Computed values

According to HSE06, Li on Ga's site next to interstitial H in beta-Ga2O3 in C2/m (charge +1, spin 1, on the Ga site with 4 O at a mean 1.84 Å, about Cs symmetry, nucleus: Ga with 4 O at 1.82 to 1.85 Å, 3.25 Å from the atom with the most spin) has a ⁶⁹Ga quadrupolar coupling constant C_Q of -18.6 MHz, a quadrupolar asymmetry parameter η_Q of 0.68, a ∫(ρ↑ − ρ↓) dV over the atom's Voronoi cell of -0.004 electrons, a s-projected spin magnetization within the atom's PAW sphere of -0.002 electrons, a p-orbital spin population in the atom's PAW sphere of -0.004 electrons and a d-orbital spin population in the atom's PAW sphere of 0.002 electrons.
According to r²SCAN, an In DB (neighbors: 2 As, 1 O) near the HfO2/InAs(001) interface (In-terminated InAs) (0.2 Å into the InAs from interface 1, its upper cation-terminated (001) face against HfO2) (remark: one site in one model; the same calculation in HSE06 failed its lab check on Si and SiC) has a Hubbard U of the defect level, U_eff, with q = 0 as the middle charge state of 0.04 eV.
At the HSE06 level, an O vacancy near the interface of Al2O3 on Si(001) (5.3 Å into the amorphous Al2O3 from interface 2, the lower (001) face of Si against Al2O3, at a site bonded to 3 Al) (remark: one site in one model; a metastable level; this method missed its lab check) shows a +1/0 CTL with respect to the VBM of Si of 0.31 eV, a trap level depth E_c − E_t for the +1/0 transition, relative to E_c of silicon of 0.82 eV, a thermodynamic charge-state transition energy (+1/0) measured from the valence band top of amorphous Al2O3 of 3.31 eV and a trap depth below the conduction band of amorphous Al2O3, +1/0 transition of 2.13 eV.
At the rev-vdW-DF2 level, an ordered monolayer of the thiol C10H5F17S (R-SH → RS* + H*, R = 1H,1H,2H,2H-perfluorodecyl, H* on a surface anion) on pristine (0001) surface of hexagonal La2O3 (2-molecule cell, 2.99 molecules/nm²) (remark: this kind of calculation missed its lab check; includes a rearrangement of the surface) shows a SAM thickness (uncoated surface's top atom to molecules' top atom, H atoms excluded) of 12.8 Å.
At the transition-state theory on r2SCAN+rVV10 level, the reaction Si-O + NH3 → Si-NH2 + H-O of one molecule with one Si-O bond in a-Y2Si2O7 (for a representative 1.64 Å bond between the Si under attack (bound to 4 O) and the leaving-group O (bound to 1 Si and 2 Y, at 121° and 128° to the bond)) (remark: not checked against measurements; a learned potential made the glass; other bonds change too; may be several orders of magnitude too high; the search is unsure in glasses with a metal; the highest of 4 saddles; the H passes by way of another atom; includes the molecule's move from another atom, where it may react more easily; rough, as the saddle's unstable mode wasn't resolved; a higher saddle may lie on the way; no tunnelling or back reaction) shows a log10 rate coefficient (s⁻¹, molecule already at the bond, 25 °C) of -27.0.
At the RPBE//rev-vdW-DF2 level, CH3 adsorbed on Co/Si-terminated CoSi(100) precovered with 1.3 iPr-amd per nm² (1.56 nm² cell, iPr-amd: N,N'-diisopropylacetamidinate) (remark: the same calculation in rev-vdW-DF2 missed its lab check on clean surfaces) shows an adsorption energy, with more negative values meaning stronger binding of -1.47 eV.
At the transition-state theory with Eckart tunneling on PW6B95-D3(BJ)//ωB97X-D3(BJ) level, the gas-phase silylation WOF4 + Si2Cl6 → WO(SiCl3)F3 + SiCl3F (remark: not checked against measurements) shows a log10 k at 100 °C (high-pressure limit, k in cm³ molecule⁻¹ s⁻¹) of -36.6, a log10 k at 200 °C (high-pressure limit, k in cm³ molecule⁻¹ s⁻¹) of -32.1, a log10 k at 300 °C (high-pressure limit, k in cm³ molecule⁻¹ s⁻¹) of -29.2 and a log10 k at 400 °C (high-pressure limit, k in cm³ molecule⁻¹ s⁻¹) of -27.1.
At the r2SCAN+rVV10//rev-vdW-DF2 level, Al(CH3)3 adsorbed on Al/Cu-terminated η2-CuAl (001) (b < c < a axis convention) (remark: the same calculation in rev-vdW-DF2 missed its lab check on binding energies) shows an adsorption Gibbs free energy ΔG_ads(T, p) at T = 200 °C and p = 10 Pa, harmonic approximation of -0.10 eV, an adsorption Gibbs free energy ΔG_ads(T, p) at T = 300 °C and p = 10 Pa, harmonic approximation of 0.19 eV and an adsorption Gibbs free energy ΔG_ads(T, p) at T = 400 °C and p = 10 Pa, harmonic approximation of 0.47 eV.
According to DD-PBE0 on HSE06 geometries, the complex formed by an Y-for-Zr substitution and a N-for-O substitution in monoclinic zirconia (charge +3, spin 1/2, on the O site with 3 Zr at a mean 2.09 Å, about C1 symmetry, nucleus: Zr with 7 O at 2.02 to 2.35 Å, 3.15 Å from the atom with the most spin) (remark: the isotropic part lacks core polarization) has a ⁹¹Zr anisotropic hyperfine coupling constant b (A∥ = a + 2b) of -2.29 MHz.
At the harmonic transition-state theory on optB88-vdW//rev-vdW-DF2 level, the reaction Ru(C6H6)(tmm)* → Ru(tmm)* + C6H6* on Ru(0001) precovered with 7.5 CO per nm² (1.59 nm² cell, tmm: trimethylenemethane) (remark: the same calculation in rev-vdW-DF2 missed its lab check on clean surfaces' barriers; DFT didn't follow the whole path; may be too fast, as any rise to the separated fragments isn't counted) shows a log10 k_fwd (s⁻¹) at 200 °C of 2.2, a log10 k_fwd (s⁻¹) at 300 °C of 4.0 and a log10 k_fwd (s⁻¹) at 400 °C of 5.3.
At the r2SCAN on r2SCAN+rVV10 geometries level, an O atom (bonded to O) of intact adsorbed O2 on clean W(110) (at a coverage of 0.88/nm²) (remark: at best metastable, as a reacted form is lower) shows a Bader effective charge of oxygen in the ground state of -0.19 e, a Q_Bader of O (final state, incl. core-hole charge) of -0.15 e and a screening electrons gained by the adsorbate with the core hole (Bader count, which overstates charge transfer) of 0.84.
At the DD-PBE0 on HSE06 geometries level, the complex formed by a H interstitial defect and a N-for-P substitution in zinc-blende gallium phosphide (charge 0, spin 1/2, about C3v symmetry, nucleus: H with 1 N at 1.04 Å, part of the defect, 2.12 Å from the atom with the most spin) shows an A_iso(¹H) of -23.8 MHz, a ¹H dipolar hyperfine coupling T (A∥ = a_iso + 2T) of 23.0 MHz and a ∫(ρ↑ − ρ↓) dV over the atom's Voronoi cell of 0.200 electrons.